Calculated properties

non-crystalline Te0.77Ga0.23; r²SCAN+rVV10 (remark: a learned potential made the glass; this method failed its lab check; its conductivities tend to be low); AF thermal conductivity at room temperature: 0.121 W/m-K; thermal diffusivity a (T = 300 K): 0.105 mm²/s